Simulation summary

DFT (r2SCAN) run on Ta2RuCo3Ni2 in Cmmm finished: average distance from Ni to its 12 nearest neighbors = 2.602 Å
DFT-PBEsol run on Mn4CoNi3 in Fmm2 (remark: not the ground state; doubtful) finished: average distance from Ni to its 12 nearest neighbors = 2.437 Å
DFT (r2SCAN) run on WNi2Ru2 in C2/m finished: average distance from Ni to its 12 nearest neighbors = 2.622 Å, average distance from Ru to its 12 nearest neighbors = 2.635 Å
DFT-PBEsol run on FeNiMn12Pd2 in Amm2 (remark: doubtful) finished: average distance from Ni to its 12 nearest neighbors = 2.514 Å
DFT-PBEsol run on Au5CuNi3 in Fmm2 finished: average distance from Ni to its 12 nearest neighbors = 2.705 Å
DFT (r2SCAN) run on NiAgCu12Ge2 in Imm2 finished: average distance from Ni to its 12 nearest neighbors = 2.546 Å
DFT (r2SCAN) run on Ru5Ni3 in C2/m finished: average distance from Ni to its 12 nearest neighbors = 2.606 Å